Sn-substituted Pca2₁ HfO2, 18.8% of cation sites, all stresses relaxed to zero, one SQS model Hf26Sn6O64, homogeneous (not domain-wall) switching with polar and spacer layers swapped; DFT (PBEsol) (remark: not checked against measurements); energy barrier for polarization reversal: 30.2 meV per formula unit; E_reversed − E_initial (dopants fixed in place): -1.9 meV per formula unit; ½ΔP on switching, c-axis component: 47.1 μC/cm²
wurtzite AlN doped with 8.33% Y on the cation sites, with the dopants aligned in continuous columns along the c axis, Al44Y4N48 cell at zero stress, most favorable ferroelectric switching path found without constraints in 48 formula units; r2SCAN+rVV10 (remark: not checked against measurements); energy barrier for polarization reversal: 82.9 meV per formula unit
wurtzite AlN with Be on 2.08% of the cation sites and O on 2.08% of the anion sites, stress-free, one quasi-random Al47BeN47O cell, uniform polarization reversal through the layered hexagonal structure; HSE06 on r2SCAN+rVV10 geometries (remark: not checked against measurements); energy barrier for polarization reversal: 223.7 meV per formula unit
Sc-doped wurtzite AlN with Sc on 25% of cation sites, film orientation (0001), -1% biaxial strain, single quasi-random Al36Sc12N48 supercell, lowest unconstrained path located for switching 48 formula units; r2SCAN meta-GGA (remark: not checked against measurements); energy barrier for polarization reversal: 80.4 meV per formula unit
cation-deficient wurtzite Al0.67Sc0.33N with 2.08% of cation sites vacant to compensate Ge on 6.25% of cation sites, stress-free, single Al28Sc16Ge3N48 special quasirandom structure, lowest-barrier path found without constraints for polarization reversal in 48 formula units; DFT-LDA (remark: not checked against measurements); energy barrier for polarization reversal: 59.5 meV per formula unit
polar Pca2₁ HfO2 containing Ca on 3.12% of cation sites together with compensating O-site vacancies on 1.56% of O sites, film orientation (111), 0% biaxial strain, single quasi-random Hf31CaO63 supercell, lowest unconstrained path located for switching 32 formula units; DFT-LDA (remark: not checked against measurements); energy barrier for polarization reversal: 53.7 meV per formula unit
polar orthorhombic (Pca21) ZrO2 with uncompensated vacancies on 6.25% of the O sites, stress-free, Zr32O60 cell, lowest unconstrained path found for polarization reversal in 32 formula units; r2SCAN+rVV10 (remark: not checked against measurements; the saddle is unconfirmed; its saddle is one of uniform reversal; a path that begins at a vacancy wasn't tried); energy barrier for polarization reversal: 37.7 meV per formula unit
polar Pca2₁ Hf0.5Zr0.5O2 containing Mg on 3.12% of cation sites together with compensating O-site vacancies on 1.56% of O sites, film orientation (001), 0% biaxial strain, single quasi-random Zr16Hf15MgO63 supercell, lowest unconstrained path located for switching 32 formula units; r2SCAN+rVV10 (remark: not checked against measurements; the path passes a structure below both polar states); energy barrier for polarization reversal: 32.4 meV per formula unit
polar Pca2₁ HfO2 containing Mn on 3.12% of cation sites together with compensating O-site vacancies on 1.56% of O sites, 0 GPa, one Hf31MnO63 quasirandom supercell, spatially uniform +P to −P switching, tetragonal pathway; r2SCAN meta-GGA (remark: not checked against measurements); energy barrier for polarization reversal: 71.8 meV per formula unit; E_reversed − E_initial (dopants fixed in place): 10.8 meV per formula unit; ½ΔP on switching, c-axis component: 48.5 μC/cm²
wurtzite-structure GaN with an overall cation-site Sc fraction of 25% and the dopants placed only in every other basal plane, Ga36Sc12N48 cell at zero stress, most favorable ferroelectric switching path found without constraints in 48 formula units; r2SCAN meta-GGA (remark: not checked against measurements); energy barrier for polarization reversal: 88.9 meV per formula unit
polar orthorhombic (Pca21) Hf0.5Zr0.5O2 with Y on 3.12% of the cation sites, Sc on 3.12% of the cation sites and compensating vacancies on 1.56% of the O sites, stress-free, one quasi-random Hf15Zr15YScO63 cell, uniform polarization reversal with oxygen crossing the cation planes, through Pbcm; DFT-LDA (remark: not checked against measurements); energy barrier for polarization reversal: 147.8 meV per formula unit; E_reversed − E_initial (dopants fixed in place): 3.2 meV per formula unit; ½ΔP on switching, c-axis component: 66.4 μC/cm²
In-doped wurtzite AlN with In on 16.7% of cation sites, filling adjacent (0001) planes one after another, Al40In8N48 cell at zero stress, most favorable ferroelectric switching path found without constraints in 48 formula units; DFT-LDA (remark: not checked against measurements); energy barrier for polarization reversal: 99.7 meV per formula unit
wurtzite AlN with Sc on 50% of the cation sites, (0001) film at -1% biaxial strain, one quasi-random Al24Sc24N48 cell, uniform polarization reversal through the layered hexagonal structure; HSE06 on r2SCAN+rVV10 geometries (remark: not checked against measurements); energy barrier for polarization reversal: 123.9 meV per formula unit
polar orthorhombic ZrO2 (space group Pca2_1) with 6.25% of the cations replaced by Y and 3.12% of the anions replaced by F, stress-free, single Zr30Y2O62F2 special quasirandom structure, lowest-barrier path found without constraints for polarization reversal in 32 formula units; r2SCAN+rVV10 (remark: not checked against measurements; its saddle is one of uniform reversal); energy barrier for polarization reversal: 40.9 meV per formula unit
polar Pca2₁ ZrO2 containing Gd on 6.25% of cation sites together with compensating O-site vacancies on 1.56% of O sites, ε = 0% (biaxial), (001) film, Zr30Gd2O63 SQS supercell, uniform P reversal along the tetragonal-mediated path; DFT (PBEsol) (remark: not checked against measurements); energy barrier for polarization reversal: 28.3 meV per formula unit; E_reversed − E_initial (dopants fixed in place): 14.9 meV per formula unit; ½ΔP on switching, c-axis component: 48.6 μC/cm²
ZrO2 with niobium on 12.5% of its cation sites and charge-compensating vacancies on 3.12% of its cation sites, in the polar orthorhombic Pca2_1 phase, all stresses relaxed to zero, one SQS model Zr27Nb4O64, homogeneous (not domain-wall) switching with polar and spacer layers swapped; DFT (PBEsol) (remark: not checked against measurements); energy barrier for polarization reversal: 43.5 meV per formula unit; E_reversed − E_initial (dopants fixed in place): 9.5 meV per formula unit; ½ΔP on switching, c-axis component: 56.9 μC/cm²
C-substituted Pca2₁ ZrO2, 3.12% of cation sites, stress-free, single Zr31CO64 special quasirandom structure, collective polarization reversal through the Pbcm intermediate with oxygen crossing the cation planes; r2SCAN meta-GGA (remark: not checked against measurements); energy barrier for polarization reversal: 198.0 meV per formula unit; E_reversed − E_initial (dopants fixed in place): 0.0 meV per formula unit; ½ΔP on switching, c-axis component: 70.0 μC/cm²
polar Pca2₁ Hf0.5Zr0.5O2 containing Al on 6.25% of cation sites together with compensating O-site vacancies on 1.56% of O sites, ε = -3% (biaxial), (001) film, Hf15Zr15Al2O63 SQS supercell, uniform P reversal along the tetragonal-mediated path; DFT (PBEsol) (remark: not checked against measurements); energy barrier for polarization reversal: 67.1 meV per formula unit; E_reversed − E_initial (dopants fixed in place): 39.8 meV per formula unit; ½ΔP on switching, c-axis component: 54.9 μC/cm²
Pca2₁ HfO2 with Gd on 3.12% and Ta on 3.12% of the cation sites, stress-free, single Hf30GdTaO64 special quasirandom structure, lowest-barrier path found without constraints for polarization reversal in 32 formula units; r2SCAN meta-GGA (remark: not checked against measurements); energy barrier for polarization reversal: 62.7 meV per formula unit
polar Pca2₁ HfO2 containing Y on 12.5% of cation sites together with compensating O-site vacancies on 3.12% of O sites, 0 GPa, one Hf28Y4O62 quasirandom supercell, spatially uniform +P to −P switching, tetragonal pathway; HSE06 on r2SCAN+rVV10 geometries (remark: not checked against measurements); energy barrier for polarization reversal: 36.4 meV per formula unit
Pca2₁ ZrO2 with Y on 6.25% and Ta on 6.25% of the cation sites, ε = -2% (biaxial), (001) film, Zr28Y2Ta2O64 SQS supercell, uniform P reversal along the tetragonal-mediated path; DFT (PBEsol) (remark: not checked against measurements); energy barrier for polarization reversal: 36.3 meV per formula unit; E_reversed − E_initial (dopants fixed in place): -3.6 meV per formula unit; ½ΔP on switching, c-axis component: 59.9 μC/cm²
polar Pca2₁ Hf0.5Zr0.5O2 containing Fe on 6.25% of cation sites together with compensating O-site vacancies on 1.56% of O sites, stress-free, single Hf15Zr15Fe2O63 special quasirandom structure, collective polarization reversal through the Pbcm intermediate with oxygen crossing the cation planes; DFT-LDA (remark: not checked against measurements); energy barrier for polarization reversal: 131.4 meV per formula unit; E_reversed − E_initial (dopants fixed in place): 3.9 meV per formula unit; ½ΔP on switching, c-axis component: 67.3 μC/cm²
wurtzite AlN with Sc on 27.1% of the cation sites, (0001) film at -1% biaxial strain, one quasi-random Al35Sc13N48 cell, uniform polarization reversal through the layered hexagonal structure; r2SCAN+rVV10 (remark: not checked against measurements); energy barrier for polarization reversal: 348.3 meV per formula unit; E_reversed − E_initial (dopants fixed in place): 3.0 meV per formula unit
Pca2₁ Hf0.5Zr0.5O2 with Y on 6.25% and Ta on 6.25% of the cation sites, stress-free, single Hf14Zr14Y2Ta2O64 special quasirandom structure, collective polarization reversal through the Pbcm intermediate with oxygen crossing the cation planes; HSE06 on r2SCAN+rVV10 geometries (remark: not checked against measurements); energy barrier for polarization reversal: 175.3 meV per formula unit